Simulation summary

r²SCAN gives La2Pt3Zn4In (P-4m2) a plasma frequency of 4.44 eV, a root-mean-square Fermi velocity of 5.17 ×10⁵ m/s, a ρ_0λ product of 13.7 ×10⁻¹⁶ Ω m², a lowest plasma frequency ω_p of 2.83 eV, a plasma frequency along the direction where it is highest of 5.06 eV and a resistivity scaling figure of merit ρλ for the best axis of 10.7 ×10⁻¹⁶ Ω m².
r²SCAN gives Zr6Sn2P (P-62m) a plasma frequency of 2.28 eV, a root-mean-square Fermi velocity of 3.83 ×10⁵ m/s, a ρ_0λ product of 37.3 ×10⁻¹⁶ Ω m², a lowest plasma frequency ω_p of 1.47 eV, a plasma frequency along the direction where it is highest of 3.35 eV and a resistivity scaling figure of merit ρλ for the best axis of 17.3 ×10⁻¹⁶ Ω m².